(0001)-oriented beta-Si3N4 with surface concentrations of 6.0 NH2/nm2 and 6.0 NH/nm2, reaction N-SiH2(NHtBu)* + H → N-SiH2* + tBuNH2 (ligand's removal by a hydrogen atom; following N-H* + SiH2(NHtBu)2 → N-SiH2(NHtBu)* + tBuNH2; the grafted Si is bonded to one NH of the surface), 1.50 nm² surface cell
functional: rev-vdW-DF2//r2SCAN+rVV10
remark: not checked against measurements; no other adsorption site was searched
pre-reaction adsorption energy (negative = energetically favorable): -0.15 eV

α-quartz SiO2(0001) with 9.7 geminal silanol groups per nm², reaction O-H* + Si2Cl6 → O-Si(SiCl3)Cl2* + HCl (first ligand exchange; SiCl3 = trichlorosilyl), surface cell area 1.44 nm²
functional: r2SCAN+rVV10
remark: not checked against measurements
ΔE_ads before reaction (negative if bound): -0.55 eV
reaction energy ΔE, separated reactants → separated products: -0.21 eV
reaction energy at the most stable site found, from separated reactants to separated products: -0.37 eV
reaction energy from separated reactants to adsorbed products, before desorption: -0.56 eV
desorption energy of the gaseous product: 0.35 eV

4H-SiC(11-20):H surface, reaction SiH2Cl2(g) + H* → SiH2Cl* + HCl(g) (exchange with a surface group; the molecule's Si atom gives one of its own H atoms to the leaving group, and takes the surface's) at a surface Si atom, 1.07 nm² surface cell
functional: HSE06-D3(BJ)//r2SCAN+rVV10
remark: not checked against measurements
pre-reaction adsorption energy (negative = energetically favorable): -0.42 eV
overall reaction energy ΔE (isolated reactants → isolated products): 0.67 eV
reaction energy from isolated reactants to adsorbed products (before desorption): 0.38 eV
desorption energy of the gas-phase product: 0.29 eV

fluorinated α-Al2O3(0001), with 10.2 F per nm², ligand transfer F* + SnCl4 → Cl* + SnFCl3, which hands Cl to a top Al atom (originally bonded to 2 O and 2 F), 1.37 nm² cell
functional: RPBE//r2SCAN+rVV10
remark: not checked against measurements; the starting site has a lower form
adsorption energy of the reactant in the initial state, negative when bound: 0.33 eV
overall reaction energy, separated reactants to separated products: 0.55 eV
reaction energy from the separated reactants to the adsorbed products, before desorption: 0.80 eV
product desorption energy: -0.25 eV